{"compound": "third transition state in the aqueous cleavage of the Si-O bond of Si(NH2)3-OSiH3 (a cluster model of silicon oxynitride) by water (helped by NH3)", "system": "3 further explicit waters, etchant at 1 mol/L, associative path; at this point: Si-O breaks", "method": "ωB97M-V/SMD//B3LYP-D4", "Si-O Wiberg bond order (bond to the leaving group)": 0.17, "intrinsic atomic orbital charge on the central Si [e]": 1.78, "intrinsic atomic orbital charge on the leaving O [e]": -1.04}
{"compound": "second transition state in the aqueous cleavage of the Si-O bond of Si(OH)2-O in the ring Si(OH)2O(SiH2O) (a cluster model of strained SiO2) by water (helped by NH3)", "system": "3 further explicit waters, etchant at 1 mol/L, associative path; at this point: Si-O breaks", "method": "ωB97M-V/SMD//B3LYP-D4", "Si-O Wiberg bond order (bond to the leaving group)": 0.33, "intrinsic atomic orbital charge on the central Si [e]": 1.86, "intrinsic atomic orbital charge on the leaving O [e]": -1.05}
{"compound": "second transition state in the aqueous cleavage of the Si-O bond of Si(OSiH3)(CH3)2-OSiH3 (a cluster model of a low-k organosilicate) by F⁻ with NH4⁺", "system": "3 further explicit waters, etchant at 1 mol/L, its parts already together, associative path; at this point: Si-O breaks", "method": "ωB97M-V/SMD//B3LYP-D4", "Si-O Wiberg bond order (bond to the leaving group)": 0.18, "intrinsic atomic orbital charge on the central Si [e]": 1.72, "intrinsic atomic orbital charge on the leaving O [e]": -1.02}
{"compound": "the first intermediate in the aqueous cleavage of the Si-O bond of Si(OH)F2-OH by H3PO4 with H3O⁺", "system": "3 further explicit waters, etchant at 1 mol/L, its parts already together, associative path; at this point: adduct", "method": "ωB97M-V/SMD//B3LYP-D4", "Si-O Wiberg bond order (bond to the leaving group)": 0.67, "intrinsic atomic orbital charge on the central Si [e]": 1.98, "intrinsic atomic orbital charge on the leaving O [e]": -0.85}
{"compound": "third transition state in the aqueous cleavage of the Si-O bond of SiF3-OTi(OH)3 (a cluster model of a silicate of Ti) by acid hydrolysis with H3O⁺", "system": "3 further explicit waters, etchant at 1 mol/L, associative path; at this point: Si-O breaks", "method": "ωB97M-V/SMD//B3LYP-D4", "Si-O Wiberg bond order (bond to the leaving group)": 0.17, "intrinsic atomic orbital charge on the central Si [e]": 2.07, "intrinsic atomic orbital charge on the leaving O [e]": -0.60}
{"compound": "1st intermediate of aq. Si-O cleavage by H3PO4 (Si(OH)2F-OSiH3, cluster model for SiO2)", "system": "1 further explicit water, etchant at 1 mol/L, associative path; at this point: adduct", "method": "ωB97M-V/SMD//B3LYP-D4", "Si-O Wiberg bond order (bond to the leaving group)": 0.70, "intrinsic atomic orbital charge on the central Si [e]": 1.93, "intrinsic atomic orbital charge on the leaving O [e]": -1.02}
{"compound": "fourth first-order saddle point for hydrolytic rupture of the Si-O bond of the Si(OH)2F-OSi(OH)3 cluster (a model of SiO2) in aqueous solution", "system": "2 further explicit waters, in pure water, associative path; at this point: Si-O breaks", "method": "ωB97M-V/SMD//B3LYP-D4", "Si-O Wiberg bond order (bond to the leaving group)": 0.22, "intrinsic atomic orbital charge on the central Si [e]": 1.96, "intrinsic atomic orbital charge on the leaving O [e]": -0.88}
{"compound": "third transition state in the aqueous cleavage of the Si-O bond of Si(CH3)2-O in the ring Si(CH3)2O(SiH2O) (a cluster model of a low-k organosilicate) by HF with H3O⁺", "system": "3 further explicit waters, etchant at 1 mol/L, its parts already together, associative path; at this point: Si-O breaks", "method": "ωB97M-V/SMD//B3LYP-D4", "Si-O Wiberg bond order (bond to the leaving group)": 0.35, "intrinsic atomic orbital charge on the central Si [e]": 1.71, "intrinsic atomic orbital charge on the leaving O [e]": -0.84}
{"compound": "TS2 of the aqueous Si(OH)2F-OSi(OH)3 + F⁻ reaction (Si–O cleavage, cluster model of SiO2)", "system": "6 further explicit waters, etchant at 1 mol/L, associative path; at this point: Si-O breaks", "method": "ωB97M-V/SMD//B3LYP-D4", "Si-O Wiberg bond order (bond to the leaving group)": 0.13, "intrinsic atomic orbital charge on the central Si [e]": 2.02, "intrinsic atomic orbital charge on the leaving O [e]": -1.06}
{"compound": "intermediate in the aqueous cleavage of the Si-O bond of Si(CH2OH)(OH)2-OSiH3 (a cluster model of a low-k film or a silane's monolayer) by F⁻", "system": "3 further explicit waters, etchant at 1 mol/L, associative path; at this point: adduct", "method": "ωB97M-V/SMD//B3LYP-D4", "Si-O Wiberg bond order (bond to the leaving group)": 0.53, "intrinsic atomic orbital charge on the central Si [e]": 1.79, "intrinsic atomic orbital charge on the leaving O [e]": -1.03, "Si-F Wiberg bond order (new bond)": 0.43}
{"compound": "first transition state in the aqueous cleavage of the Si-O bond of SiF3-OSn(OH)3 (a cluster model of a silicate of Sn) by F⁻", "system": "3 further explicit waters, etchant at 1 mol/L, associative path; at this point: Si-F forms", "method": "ωB97M-V/SMD//B3LYP-D4", "Si-O Wiberg bond order (bond to the leaving group)": 0.88, "intrinsic atomic orbital charge on the central Si [e]": 2.04, "intrinsic atomic orbital charge on the leaving O [e]": -1.05, "Si-F Wiberg bond order (forming bond)": 0.19}
{"compound": "the fourth intermediate in the aqueous cleavage of the Si-O bond of Si(NH2)2(OH)-OSiH3 (a cluster model of silicon oxynitride) by HF with HCl", "system": "3 further explicit waters, etchant at 1 mol/L, its parts already together, associative path; at this point: adduct", "method": "ωB97M-V/SMD//B3LYP-D4", "Si-O Wiberg bond order (bond to the leaving group)": 0.59, "intrinsic atomic orbital charge on the central Si [e]": 1.85, "intrinsic atomic orbital charge on the leaving O [e]": -1.04, "Si-F Wiberg bond order (new bond)": 0.51}
{"compound": "third saddle point along the reaction path for Si–O bond rupture by HF in water-solvated SiF3-OSi(OH)3 (cluster model for SiO2)", "system": "2 further explicit waters, etchant at 1 mol/L, associative path; at this point: Si-O breaks and H transfer", "method": "ωB97M-V/SMD//B3LYP-D4", "Si-O Wiberg bond order (bond to the leaving group)": 0.10, "intrinsic atomic orbital charge on the central Si [e]": 2.04, "intrinsic atomic orbital charge on the leaving O [e]": -0.88}
{"compound": "intermediate in the aqueous cleavage of the Si-O bond of Si(CH3)2(OH)-OSi(OH)3 (a cluster model of a low-k organosilicate) by HF with HCl", "system": "3 further explicit waters, etchant at 1 mol/L, its parts already together, associative path; at this point: adduct", "method": "ωB97M-V/SMD//B3LYP-D4", "Si-O Wiberg bond order (bond to the leaving group)": 0.70, "intrinsic atomic orbital charge on the central Si [e]": 1.71, "intrinsic atomic orbital charge on the leaving O [e]": -1.00, "Si-F Wiberg bond order (new bond)": 0.42}
{"compound": "second transition state in the aqueous cleavage of the Si-O bond of Si(OH)2-O in the ring Si(OH)2O(SiH2O)2 (a cluster model of strained SiO2) by OH⁻ with N(CH3)4⁺", "system": "3 further explicit waters, etchant at 1 mol/L, its parts already together, associative path; at this point: Si-O breaks", "method": "ωB97M-V/SMD//B3LYP-D4", "Si-O Wiberg bond order (bond to the leaving group)": 0.26, "intrinsic atomic orbital charge on the central Si [e]": 1.88, "intrinsic atomic orbital charge on the leaving O [e]": -1.05}